{"formula": "NaMo6Cl13 (001) surface", "sg": "P-1, No. 2", "case": "Cl termination above Cl and Cl, from the bulk band edges", "xc": "HSE", "electron affinity [eV]": 3.55}
{"formula": "Ba4Cu2O7 (10-1) surface", "sg": "P21/c, No. 14", "case": "Ba termination above O, O and CuO, from the bulk band edges", "xc": "r²SCAN", "electron affinity [eV]": 2.49}
{"formula": "potassium binoxalate (11-2) surface", "sg": "P21/c, No. 14", "case": "O termination above K, from the bulk band edges", "xc": "r2SCAN+rVV10", "electron affinity [eV]": 3.03}
{"formula": "Mg4MnO5 (31-2) surface", "sg": "C2/m, No. 12", "case": "Mg4MnO5 termination above Mg4MnO5, from the bulk band edges", "xc": "r2SCAN+U", "electron affinity [eV]": 0.43}
{"formula": "Sr6GaN5 (10-11) surface", "sg": "P63/mcm, No. 193", "case": "a half layer of GaN termination above Sr, from the bulk band edges", "xc": "r²SCAN", "electron affinity [eV]": 2.05}
{"formula": "Rb3Ta(O2)4", "sg": "I-42m", "case": "(110) surface, ending in half a plane of Rb over O, from the bulk band edges", "xc": "r²SCAN", "electron affinity [eV]": 0.12}
{"formula": "Zr2Pd2GaBi (101) surface", "sg": "I-42d, No. 122", "case": "Pd termination above ZrBi, Pd and ZrGa, from the bulk band edges", "xc": "r²SCAN", "electron affinity [eV]": 3.62}
{"formula": "LiMg4Os2H13 (10-11) surface", "sg": "P63/mmc, No. 194", "case": "MgH termination above MgH3, from the bulk band edges", "xc": "r²SCAN", "electron affinity [eV]": 1.54}
{"formula": "Na2UO4", "sg": "Pbam", "case": "(010) surface, ending in NaO over O, from the bulk band edges", "xc": "HSE", "electron affinity [eV]": 2.24}
{"formula": "calcium fluoride (011) surface", "sg": "Pnma, No. 62", "case": "F termination above F and Ca, from the bulk band edges", "xc": "HSE", "electron affinity [eV]": -0.19}
{"formula": "Cs2NaAl3F12", "sg": "R-3m", "case": "(01-12) surface, ending in Cs over 2 F, from the bulk band edges", "xc": "HSE", "electron affinity [eV]": -0.29}
{"formula": "CuScW2O8 (010) surface", "sg": "P-1, No. 2", "case": "a half layer of Cu termination above O, from the bulk band edges", "xc": "r²SCAN", "electron affinity [eV]": 4.58}
{"formula": "Mg2AsN3 (110) surface", "sg": "Cmc21, No. 36", "case": "N termination above MgAsN, from the bulk band edges", "xc": "HSE", "electron affinity [eV]": 2.32}
{"formula": "La3VO6 (110) surface", "sg": "Cmc21, No. 36", "case": "O termination above La, O and V, from the bulk band edges", "xc": "r2SCAN+U", "electron affinity [eV]": 1.06}
{"formula": "Sn6SiO8 (100) surface", "sg": "F-43m, No. 216", "case": "a half layer of Sn termination above 2 O, from the bulk band edges", "xc": "HSE", "electron affinity [eV]": 2.45}
{"formula": "calcium tetraborate (100) surface", "sg": "Pmn21, No. 31", "case": "a half layer of CaO termination above B, from the bulk band edges", "xc": "HSE", "electron affinity [eV]": -2.16}